Calculated properties

a freestanding HfO2 membrane with (100) faces and 6 cation layers, derived from the monoclinic P21/c polymorph (bare) was studied in r2SCAN+rVV10 (remark: the same calculation in HSE06 missed its lab check; the k-mesh can miss a band edge), where its ionisation energy I from bulk E_v (mean of top and bottom faces) equals 7.94 eV. Within one-shot HSE06 on r2SCAN+rVV10 orbitals and geometries, an unsupported 6-cation-layer (101) slab cleaved from ferroelectric o-Hf0.5Zr0.5O2 (Pca21) (polar axis c, Hf and Zr in alternate planes, with 1 × (F⁻ added on the positive face and O replaced by F on the negative face) per 37 Å² cell) (remark: this method missed its lab check; the k-mesh can miss a band edge) is found to have an ionisation energy I from bulk E_v at the surface with positive bound charge of 8.03 eV and a bulk-based ionization potential (IP) of the negative polar face of 8.35 eV.